| Crystal | Symmetry | System | Method | Remark | Result |
|---|---|---|---|---|---|
| RhCaP | No. 198 | (001) surface, 6.1-Å-thick slab | DFT (r2SCAN) | - | density of states within about 0.2 eV of the Fermi level 0.587 states/eV per atom |
| InAgAuY | No. 216 | (110) surface, 9.7-Å-thick slab | hybrid DFT (HSE06) | - | density of states within about 0.2 eV of the Fermi level 0.421 states/eV per atom |
| AuCo3Sb12 | No. 148 | neutral Co-on-Sb antisite defect (next to 2 Co), 32-atom supercell | DFT (PBEsol) | - | density of states within about 0.4 eV of the Fermi level 0.426 states/eV per atom; spin polarisation near the Fermi level -12.45 %; net spin moment of the cell 2.01 μB; largest spin moment on one atom 1.517 μB |
| PtEuGe3 | No. 107 | (100) surface, 4.4-Å-thick slab | hybrid DFT (HSE06) | doubtful: it includes the strain energy of another functional's geometry | surface energy 0.85 J/m² |
| Al2GaIn2N5 | No. 119 | neutral Al-site vacancy, 50-site supercell, all Δμ = 0 relative to the elemental phases | MACE-MPA-0 (machine-learned potential) | - | formation energy 7.77 eV |
| Al6CuNi2Rh3 | No. 12 | - | MACE-MPA-0 (machine-learned potential) | without LO-TO splitting | highest zone-center phonon 338 cm⁻¹ |
| ZrHfS2Se2 | No. 12 | sheet, 1L | r²SCAN+D3(BJ) | - | computed smallest direct gap 1.164 eV |
| Ga5InAs3Sb3 | No. 25 | neutral Sb-site vacancy (site 3 of 3), 24-atom supercell | r²SCAN+D3(BJ)-ATM | doubtful | net spin moment of the cell 0.469 μB; largest spin moment on one atom 0.057 μB |
| AuSn3Sb | P21/c | (001) surface, 17.8 Å film | PBEsol+D3(BJ) | doubtful | density of states within about 0.2 eV of the Fermi level 0.448 states/eV per atom |
| BiAgCs2Cl6 double perovskite | - | substitutional K on the Ag site, 1 in every 4 substituted | DFT (r2SCAN) | - | lattice constant a 10.90 Å; mean distance from the doped site to its 6 nearest neighbours 2.911 Å; change in volume per atom 2.555 % |
| FeCaSbO5 | No. 15 | - | DFT (r2SCAN) | - | largest spin moment on one atom 3.832 μB |
| FeCsI4 | No. 14 | substitutional Se on the I site (site 4 of 4), 1 in every 16 substituted | N12 | not the ground state | computed widest gap near the Fermi level 0.229 eV; computed gap between filled and empty levels 0.229 eV |
| SnRbCl3 | No. 148 | substitutional Tl on the Sn site, doped with 25% thallium | optB88-vdW | - | net spin moment of the cell 1 μB; largest spin moment on one atom 0.306 μB |
| Co4Sc3LaGe2Si2 | No. 107 | - | DFT (r2SCAN) | - | density of states within about 0.4 eV of the Fermi level 0.668 states/eV per atom; shear modulus (Hill average) 44.29 GPa; Young's modulus (Hill average) 112.2 GPa; energy of mixing from La2Co2GeSi and Sc2Co2GeSi in the P4mm structure 60.16 meV/atom; Poisson's ratio (Hill average) 0.267; longitudinal speed of sound in a polycrystal 4.901 km/s |
| Be3MnSe4 | No. 215 | - | hybrid DFT (HSE06) | not the ground state | electron effective mass 0.48 electron masses |
| Zn3HgS3Te | No. 156 | (11-20) surface, 10.0-Å-thick slab | DFT (LDA) | - | computed band gap 0.98 eV |
| Al7GaAs4Sb4 | No. 146 | neutral Al-site vacancy (site 1 of 3), 32-atom supercell | DFT (PBEsol) | - | computed gap between filled and empty levels 0.000 eV |
| V3SiC | Cmcm | - | DFT (r2SCAN) | - | density of states within about 0.2 eV of the Fermi level 0.582 states/eV per atom |
| Au3CuIn2Sn6 | P-3m1 | (10-10) surface, 7.6 Å film | hybrid DFT (HSE06) | doubtful: it includes the strain energy of another functional's geometry | surface energy 0.46 J/m² |
| SnAu3Pd4 | No. 139 | (100) surface, 10.4-Å-thick slab | DFT (r2SCAN) | - | surface energy 1.22 J/m² |
| YNi2Al2 | I4/mmm | neutral Al-on-Ni antisite (4-fold site), 30-atom cell | DFT (r2SCAN) | - | mean outward shift of the defect site's first shell of neighbours 0.149 Å; largest shift of a host atom 0.165 Å |
| Sn2Ni3Sb2 | No. 8 | (010) surface, 4.0-Å-thick slab | DFT (PBEsol) | - | density of states within about 0.2 eV of the Fermi level 0.596 states/eV per atom |
| Cd2MgS2Se | No. 44 | (100) surface, 8.3-Å-thick slab | hybrid DFT (HSE06) | - | computed smallest direct gap 2.950 eV |
| Ni3Rh | - | (100) film, ~8 Å thick ({0001} of the parent hexagonal lattice) | DFT (LDA) | - | density of states within about 0.2 eV of the Fermi level 1.720 states/eV per atom; spin polarisation near the Fermi level -46.30 %; largest spin moment on one atom 0.780 μB |